Calculated properties

- zinc blende BN, C_N-Mg_B complex, charge +1, spin 1/2, about C1 symmetry, nucleus: N with 4 B at 1.55 to 1.57 Å, 2.39 Å from the atom with the most spin: r2SCAN on HSE06 geometries (remark: probably depends on the cell's size) C_Q(¹⁴N) 0.33 MHz, spin density integrated over the atom's Voronoi cell 0.051 electrons
- beta-Si3N4, Al_Si-Si_N complex, charge +1, spin 1/2, on the N site with 3 Si at a mean 1.73 Å, about C1 symmetry, nucleus: N with 2 Si at 1.70 to 1.71 Å and 1 Al at 1.78 Å, 2.94 Å from the atom with the most spin: PBEsol on HSE06 geometries (remark: this charge is never the stable one; the sign means little, as η is near 1) C_Q(¹⁴N) 1.14 MHz
- w-AlN, O_N-S_N complex, charge +1, spin 1/2, about C1 symmetry, nucleus: N with 4 Al at 1.86 to 1.89 Å, 3.29 Å from the atom with the most spin: r2SCAN on HSE06 geometries (remark: this charge is never the stable one) C_Q(¹⁴N) -0.21 MHz, spin density integrated over the atom's Voronoi cell 0.066 electrons
- hexagonal GaN, Fe_Ga-S_N complex, charge +1, spin 5/2, about C3v symmetry, nucleus: N with 4 Ga at 1.96 to 1.98 Å, 2.79 Å from the atom with the most spin: r2SCAN on HSE06 geometries C_Q(¹⁴N) 0.15 MHz, spin density integrated over the atom's Voronoi cell 0.028 electrons
- sinoite (Si2N2O), Mn_Si defect, charge 0, spin 3/2, about C1 symmetry, nucleus: N with 2 Si at 1.73 Å and 1 Mn at 1.81 Å, 1.81 Å from the atom with the most spin: r2SCAN on HSE06 geometries C_Q(¹⁴N) -1.76 MHz, spin density integrated over the atom's Voronoi cell 0.001 electrons